Computed values

At the r2SCAN, static, by perturbation theory level, Cl3 Ir1 S1 in Cm, No. 8 shows a powder d$_{eff}$ in the static limit of 9.85 pm/V and a largest zero-frequency second-harmonic coefficient d for co-polarized fields of 22.12 pm/V.